Computed values

Mo2Co2NiSi4 (P3m1), +3% biaxial strain in the (0001) plane, other dimensions held; PBE (remark: doubtful: the k-mesh, or the interpolation on it, may be too coarse); DOS within ~0.2 eV of E_F: 0.635 states/eV per atom